First-principles data

At the MACE-MPA-0+D3(BJ) (machine-learned potential) level, low quartz (O2Si) shows a total energy with respect to the P6222 structure of -14.20 meV/atom.